Computed values

- BiSbTe₃, 2D slab: HSE06@PBE E_vac − E_VBM 5.32 eV
- Sn5Ge7 [C2], +3% biaxial strain in the (010) plane, other dimensions held: DFT (PBEsol) strain energy per atom 12.10 meV/atom, avg. in-plane stress (+ = tension) 2.670 GPa
- InBPSb [R3m]: PET-OMat-S (machine-learned potential) formation energy per atom 0.11 eV atom⁻¹
- 24R-SiC [R3m], -0.75% uniaxial strain along [0001]: DFT-LDA lattice parameter a 3.070 Å, lattice parameter c 59.73 Å, calculated density 3.278 g/cc, avg. NN distance rNN 1.872 Å, shortest Si–neighbor distance in the first coordination shell 1.871 Å, maximum first-shell bond length around silicon 1.878 Å [experimental value: unstrained SiC (27R, R3m): a = 3.08, c = 68 Å; unstrained SiC (phase not stated): density = 3200 kg/m³ (filament)]
- NaN3 [C2/m], at 4.5 GPa: HSE06@PBE computed band gap 5.64 eV
- trigonal ordered Mg₀.₂₅Zn₀.₇₅O [#156], -2.4% biaxial strain in the (11-20) plane: rigid-ion Morse (force field) volume per atom 11.5 Å³ per atom
- orthorhombic ordered In₀.₅Al₀.₅N [#26], +2.4% biaxial strain in the (001) plane: BLYP computed smallest direct gap 1.345 eV [experimental value: In0.5Al0.5N (alloy, wurtzite, P63mc): optical gap = 2.56 eV (film, sputtered on sapphire, degenerate n-type 10^20-10^21 cm-3, Burstein-Moss shifted)]
- tetragonal Cu₂PbGeS₄ [#82], +2.4% biaxial strain in the (001) plane, other dimensions held: HSE06 hybrid DFT computed band gap 1.43 eV [experimental value: unstrained Cu2PbGeS4 (phase not stated): band gap = 1.55 eV (trigonal)]